{"formula": "Cu2HgGeSe2S2", "sg": "C2, No. 5", "case": "positive charge carriers (holes)", "xc": "r²SCAN+SOC", "remark": "The undoped crystal's own electrons and holes change the coefficient by 10 μV/K or more up to 10¹⁹ per cm³ at 300 K, up to 10²⁰ at 600 K and up to 10²⁰ at 900 K, and the second set's often at heavier doping and lower temperature too. Those values, of which some even have their sign reversed, hang on the gap, and on giving electrons and holes the same relaxation time. r2SCAN usually makes a gap too narrow. HSE06 gives these bands a gap of 0.74 eV", "Seebeck coefficient at 600 K (doping 1e+18 per cm³) [μV/K]": -57, "Seebeck coefficient at 600 K (doping 1e+19 per cm³) [μV/K]": 80, "Seebeck coefficient at 600 K (doping 1e+20 per cm³) [μV/K]": 258, "Seebeck coefficient at 600 K (doping 1e+21 per cm³) [μV/K]": 122}